Computed values

Zr2TiAl3 (P63/mmc, No. 194) by r2SCAN meta-GGA => m(Ti) 0.55 Bohr magnetons
Li2TlCrF6 (C2/c, No. 15) by r2SCAN+U => m(Cr) 2.40 Bohr magnetons
La4Ge2Sb (I-42d, No. 122) by r2SCAN meta-GGA => m(La) 0.05 Bohr magnetons
Zn2MnNpO6 (R-3, No. 148) by r2SCAN+U => m(Mn) 4.09 Bohr magnetons, m(Np) 1.34 Bohr magnetons, m(O) -0.05 Bohr magnetons
Rb2UI2Br4 (C2/m) by r2SCAN+U => m(U) 1.97 Bohr magnetons
AmPt (Cmcm, No. 63) by r2SCAN meta-GGA => m(Am) 6.31 Bohr magnetons, m(Pt) -0.10 Bohr magnetons
Cu2Co3MnO8 (P213, No. 198) by r2SCAN+U => m(Mn) 2.78 Bohr magnetons
Sc6FeTe2 (P-62m) by r2SCAN meta-GGA => m(Fe) 2.39 Bohr magnetons
RhPt6Au (P4/mmm, No. 123) by r2SCAN meta-GGA => m(Rh) 1.25 Bohr magnetons, m(Au) 0.04 Bohr magnetons
Ag2PtO4 (C2/m, No. 12) by r2SCAN meta-GGA => m(Ag) 0.21 Bohr magnetons, m(Pt) 0.35 Bohr magnetons
NaPuWO4(SO4) (I-4, No. 82) by r2SCAN meta-GGA => m(Pu) 4.45 Bohr magnetons
Ta2VCo9 (P4/mmm, No. 123) by r2SCAN meta-GGA => m(Ta) -0.27 Bohr magnetons, m(V) -1.12 Bohr magnetons
CaCuMgF6 (P-31c) by r2SCAN meta-GGA => m(Cu) 0.79 Bohr magnetons
Pu3GeC (P63/mmc) by r2SCAN meta-GGA => m(Pu) 4.46 Bohr magnetons, m(Ge) -0.33 Bohr magnetons, m(C) -0.35 Bohr magnetons
Hf5FeSn3 (P63/mcm, No. 193) by r2SCAN meta-GGA => m(Fe) 2.19 Bohr magnetons, m(Sn) 0.04 Bohr magnetons
Y6NiAs2 (P-62m, No. 189) by r2SCAN meta-GGA => m(Ni) 0.22 Bohr magnetons
CrMnRuSb (F-43m, No. 216) by r2SCAN meta-GGA => m(Cr) -2.88 Bohr magnetons, m(Mn) 3.89 Bohr magnetons, m(Ru) 0.56 Bohr magnetons, m(Sb) 0.09 Bohr magnetons
GdPdIn2 (Cmcm, No. 63) by r2SCAN meta-GGA => m(Gd) 7.15 Bohr magnetons, m(Pd) -0.03 Bohr magnetons
YMn3B2 (P6/mmm, No. 191) by r2SCAN meta-GGA => m(Y) -0.21 Bohr magnetons, m(Mn) 2.39 Bohr magnetons, m(B) -0.24 Bohr magnetons
KEuHgSb (F-43m, No. 216) by r2SCAN+rVV10 => m(Eu) 6.93 Bohr magnetons, m(Sb) -0.09 Bohr magnetons
Co5NiPt6 (Immm, No. 71) by r2SCAN meta-GGA => m(Ni) 0.98 Bohr magnetons
MgMnBr6 (P-31m, No. 162) by r2SCAN+U+rVV10 => m(Mn) 3.56 Bohr magnetons, m(Br) -0.09 Bohr magnetons
MgMnV2O6 (C2/c) by r2SCAN+U => m(Mn) 4.11 Bohr magnetons, m(V) 0.84 Bohr magnetons
NaPuO(PO4) (C2/c, No. 15) by r2SCAN+U => m(Pu) 3.48 Bohr magnetons
BaW2O6 (C2/m) by r2SCAN+U => m(W) 0.45 Bohr magnetons
Ra2LuCmO6 (Fm-3m, No. 225) by r2SCAN meta-GGA => m(Lu) -0.05 Bohr magnetons, Cm magnetic moment 5.24 Bohr magnetons, m(O) -0.13 Bohr magnetons
Tutton salt (NH4)2Be2NiF8·6H2O by r2SCAN+U+rVV10 => m(Ni) 1.73 Bohr magnetons
Fe2Ir6Zn (P42/mnm, No. 136) by r2SCAN meta-GGA => m(Fe) 3.15 Bohr magnetons
Zr2MnGe2 (P4/mbm, No. 127) by r2SCAN meta-GGA => m(Zr) -0.22 Bohr magnetons, m(Mn) 3.60 Bohr magnetons
LiCeP4O12 (C2/c, No. 15) by r2SCAN+U => m(Ce) 0.95 Bohr magnetons
TiV2 (P63/mmc, No. 194) by r2SCAN meta-GGA => m(Ti) 0.39 Bohr magnetons
Ag6NiF8 (R-3, No. 148) by r2SCAN+U => m(Ni) 1.73 Bohr magnetons